DFT results

We ran r²SCAN on a (001)-oriented CaBe2Te3 surface (space group Cc, monoclinic) and found that its specific surface energy is 0.3 J/m^2.